Calculated properties

Compound  Space group  Method  Remark  me* [m_e]
Cd₂Hg₂S₅Zn  I4̄m2  DFT (r2SCAN)  -  0.11
InGa6P4Sb3  Cm  DFT (r2SCAN)  doubtful  0.06
Cs2RbInI4  P2/m  DFT (r2SCAN)  doubtful  0.58
Cd₃Mg₂Se₂Te₃  Imm2  r²SCAN+D4  -  0.15
CdPbTe₂  P3m1  r²SCAN+rVV10  -  0.34
BaMg3O4  Cmmm  DFT (LDA)  -  0.30
HfZr2SiO8  P-42m  r²SCAN+D3(BJ)-ATM  -  2.30
Ba₃O₇Ti₂  I4/mmm  r²SCAN+D3(BJ)-ATM  -  0.68
IrLiSiZr  F4̄3m  WC  -  0.44
NaIrTe2  P-3m1  HISS  doubtful  0.28
Mg5STe4  I-4m2  DFT (LDA)  -  0.21
SrPdBi2O6  R3  DFT (r2SCAN)  -  1.17
potassium hexafluorotantalate (KTaF₆)  R3̄m  TASK  doubtful  8.59
HfO₅SiZn  C2/c  r²SCAN+D3(BJ)-ATM  -  0.50
NaLi2F3  Immm  AM05  -  0.67
CuNa₂O₂Rb  I4/mmm  GAM  doubtful: it relaxed to a cell whose proportions differ from the given one's by over 8%  0.58
KNbTe₂  P6₃/mmc  BEEF-vdW  -  0.76
Ag2TiSTe2  Cmc21  hybrid DFT (HSE06)  doubtful: the cells may differ in a second way, such as a distortion that only some of them made, so their differences needn't come from the stated change  0.75
Al2TaAsO8  Cmmm  N12  -  0.63
Al₃AsPSb  Cm  SOGGA  doubtful  0.32
Rb4ClBr3  Pm-3m  DFT (PBEsol)  -  0.38
AlPtTa  F4̄3m  SCAN  -  0.17
TlPbGaBr6  P3  DFT (PBEsol)  -  1.10
CoH₆Y  R3̄m  hybrid DFT (HSE06)  -  0.62